First-principles data

Q: What does r2SCAN give for La(CN₂)F [No. 11] (T/K = 300)?
A: The a-axis lattice thermal conductivity is 3.1 W/(m K), the lattice thermal conductivity along the b axis is 3.4 W/(m K) and the phonon thermal conductivity parallel to c is 3.5 W/(m K).

Q: What does r2SCAN give for Ag₂FeGeSe₄ [No. 31] (T/K = 300)?
A: The a-axis lattice thermal conductivity is 1.1 W/(m K), the lattice thermal conductivity along the b axis is 0.73 W/(m K) and the phonon thermal conductivity parallel to c is 0.99 W/(m K).

Q: What does r2SCAN+U+rVV10 give for CdI2-type VCl₂ (T/K = 300)?
A: The a-axis lattice thermal conductivity is 20 W/(m K), the lattice thermal conductivity along the b axis is 20 W/(m K) and the phonon thermal conductivity parallel to c is 1.7 W/(m K).

Q: What does r2SCAN+U give for MgCoF6 [R-3] (at 600 K)?
A: The a-axis lattice thermal conductivity is 3.7 W/(m K), the lattice thermal conductivity along the b axis is 3.7 W/(m K) and the phonon thermal conductivity parallel to c is 4.9 W/(m K).

Q: What does r2SCAN+rVV10 give for yttrium bismuth telluride (YBiTe₃) [No. 11] (T/K = 300)?
A: The a-axis lattice thermal conductivity is 1.0 W/(m K), the lattice thermal conductivity along the b axis is 2.0 W/(m K) and the phonon thermal conductivity parallel to c is 1.1 W/(m K).

Q: What does r2SCAN+U give for cobalt iron tantalum oxide (CoFeTa₄O₁₂) [No. 65] (T/K = 600)?
A: The a-axis lattice thermal conductivity is 3.4 W/(m K), the lattice thermal conductivity along the b axis is 3.4 W/(m K) and the phonon thermal conductivity parallel to c is 3.0 W/(m K).

Q: What does r2SCAN give for Cu₂ZnSnSe₃S [No. 1] (T/K = 300)?
A: The a-axis lattice thermal conductivity is 6.0 W/(m K), the lattice thermal conductivity along the b axis is 6.3 W/(m K) and the phonon thermal conductivity parallel to c is 6.7 W/(m K).

Q: What does r2SCAN+U give for aluminum vanadium tungsten oxide (AlVW₂O₈) [No. 13] (T/K = 600)?
A: The lattice contribution to the thermal conductivity is 5.2 W/(m K), the κL (isotopically pure) is 5.2 W/(m K), the phonon thermal conductivity κph in grains of size 100 nm is 3.9 W/(m K), the thermal diffusivity due to phonons is 1.4 mm²/s, the isochoric volumetric heat capacity is 3.63 MJ/(m³ K) and the heat-capacity-weighted phonon–phonon linewidth in per cent of frequency is 2.8.

Task: estimate the r2SCAN+rVV10 result for RbLaS2 [R-3m] (at 300 K).
Answer: lattice contribution to the thermal conductivity 3.5 W/(m K), κL (isotopically pure) 3.5 W/(m K), phonon thermal conductivity κph in grains of size 100 nm 2.6 W/(m K), thermal diffusivity due to phonons 2.7 mm²/s, isochoric volumetric heat capacity 1.30 MJ/(m³ K) and heat-capacity-weighted phonon–phonon linewidth in per cent of frequency 2.1

Q: What does r2SCAN give for yttrium zirconium oxide (Y₂ZrO₅) [No. 62] (T/K = 300)?
A: The a-axis lattice thermal conductivity is 5.9 W/(m K), the lattice thermal conductivity along the b axis is 7.6 W/(m K) and the phonon thermal conductivity parallel to c is 6.8 W/(m K).

Q: What does r2SCAN+rVV10 give for manganese platinum selenide (MnPt₃Se₈) [No. 166] (T/K = 300)?
A: The lattice contribution to the thermal conductivity is 24 W/(m K), the κL (isotopically pure) is 25 W/(m K), the phonon thermal conductivity κph in grains of size 100 nm is 9.8 W/(m K), the thermal diffusivity due to phonons is 14 mm²/s, the isochoric volumetric heat capacity is 1.74 MJ/(m³ K) and the heat-capacity-weighted phonon–phonon linewidth in per cent of frequency is 0.34.

Task: estimate the r2SCAN+rVV10 result for β-ZrNCl (T/K = 600).
Answer: lattice contribution to the thermal conductivity 6.7 W/(m K), κL (isotopically pure) 6.9 W/(m K), phonon thermal conductivity κph in grains of size 100 nm 5.2 W/(m K), thermal diffusivity due to phonons 3.0 mm²/s, isochoric volumetric heat capacity 2.25 MJ/(m³ K) and heat-capacity-weighted phonon–phonon linewidth in per cent of frequency 2.0

Task: estimate the r2SCAN+U result for silver nickel palladium oxide (Ag₂NiPdO₄) [No. 10] (T/K = 300).
Answer: a-axis lattice thermal conductivity 15 W/(m K), lattice thermal conductivity along the b axis 25 W/(m K) and phonon thermal conductivity parallel to c 27 W/(m K)

Task: estimate the r2SCAN result for WNi₄ intermetallic [No. 87] (T/K = 600) (remark: metallic, and in good metals electrons carry most of the heat; by r2SCAN, their part is 28 W/(m K) at 300 K; the lattice part leaves out scattering by electrons, so may be too high).
Answer: lattice contribution to the thermal conductivity 5.3 W/(m K), κL (isotopically pure) 5.5 W/(m K), phonon thermal conductivity κph in grains of size 100 nm 4.5 W/(m K), thermal diffusivity due to phonons 1.5 mm²/s, isochoric volumetric heat capacity 3.57 MJ/(m³ K) and heat-capacity-weighted phonon–phonon linewidth in per cent of frequency 1.5

Task: estimate the r2SCAN+rVV10 result for magnesium indium gallium telluride (MgInGaTe₄) [No. 82] (T/K = 300).
Answer: lattice contribution to the thermal conductivity 3.4 W/(m K), κL (isotopically pure) 3.4 W/(m K), phonon thermal conductivity κph in grains of size 100 nm 2.0 W/(m K), thermal diffusivity due to phonons 2.8 mm²/s, isochoric volumetric heat capacity 1.19 MJ/(m³ K) and heat-capacity-weighted phonon–phonon linewidth in per cent of frequency 0.98

Q: What does r2SCAN give for alpha-Na₂PtO₃ (T/K = 300)?
A: The a-axis lattice thermal conductivity is 13 W/(m K), the lattice thermal conductivity along the b axis is 13 W/(m K) and the phonon thermal conductivity parallel to c is 4.5 W/(m K).

Q: What does r2SCAN+rVV10 give for cadmium iodide (CdI₂) [No. 164] (T/K = 300)?
A: The a-axis lattice thermal conductivity is 1.2 W/(m K), the lattice thermal conductivity along the b axis is 1.2 W/(m K) and the phonon thermal conductivity parallel to c is 0.40 W/(m K).

Q: What does r2SCAN give for silver manganese sulfide (Ag₂Mn₃S₆) [No. 12] (T/K = 300) (remark: metallic, and in good metals electrons carry most of the heat; the lattice part leaves out scattering by electrons, so may be too high)?
A: The lattice contribution to the thermal conductivity is 1.1 W/(m K), the κL (isotopically pure) is 1.1 W/(m K), the phonon thermal conductivity κph in grains of size 100 nm is 1.0 W/(m K), the thermal diffusivity due to phonons is 0.53 mm²/s, the isochoric volumetric heat capacity is 2.04 MJ/(m³ K) and the heat-capacity-weighted phonon–phonon linewidth in per cent of frequency is 6.7.

Task: estimate the r2SCAN+U result for La2CoMnO6 [P21/c] (at 300 K).
Answer: lattice contribution to the thermal conductivity 4.5 W/(m K), κL (isotopically pure) 4.5 W/(m K), phonon thermal conductivity κph in grains of size 100 nm 3.1 W/(m K), thermal diffusivity due to phonons 1.6 mm²/s, isochoric volumetric heat capacity 2.82 MJ/(m³ K) and heat-capacity-weighted phonon–phonon linewidth in per cent of frequency 2.3

Q: What does r2SCAN+rVV10 give for Sr₆Te₅Se [No. 12] (T/K = 300)?
A: The lattice contribution to the thermal conductivity is 6.1 W/(m K), the κL (isotopically pure) is 6.2 W/(m K), the phonon thermal conductivity κph in grains of size 100 nm is 4.0 W/(m K), the thermal diffusivity due to phonons is 5.4 mm²/s, the isochoric volumetric heat capacity is 1.13 MJ/(m³ K) and the heat-capacity-weighted phonon–phonon linewidth in per cent of frequency is 0.94.

Q: What does r2SCAN give for hexagonal Y₂O₂S (T/K = 300)?
A: The lattice contribution to the thermal conductivity is 16 W/(m K), the κL (isotopically pure) is 16 W/(m K), the phonon thermal conductivity κph in grains of size 100 nm is 9.0 W/(m K), the thermal diffusivity due to phonons is 7.5 mm²/s, the isochoric volumetric heat capacity is 2.12 MJ/(m³ K) and the heat-capacity-weighted phonon–phonon linewidth in per cent of frequency is 1.1.

Q: What does r2SCAN+rVV10 give for AgAl5Se8 [P-42m] (at 600 K)?
A: The a-axis lattice thermal conductivity is 1.7 W/(m K), the lattice thermal conductivity along the b axis is 1.7 W/(m K) and the phonon thermal conductivity parallel to c is 0.44 W/(m K).

Task: estimate the r2SCAN result for chromium nitride (CrN₂) [No. 187] (T/K = 600).
Answer: a-axis lattice thermal conductivity 75 W/(m K), lattice thermal conductivity along the b axis 75 W/(m K) and phonon thermal conductivity parallel to c 100 W/(m K)

Task: estimate the r2SCAN+rVV10 result for lanthanum scandium selenide (LaScSe₃) [No. 62] (T/K = 600).
Answer: a-axis lattice thermal conductivity 0.73 W/(m K), lattice thermal conductivity along the b axis 1.3 W/(m K) and phonon thermal conductivity parallel to c 0.72 W/(m K)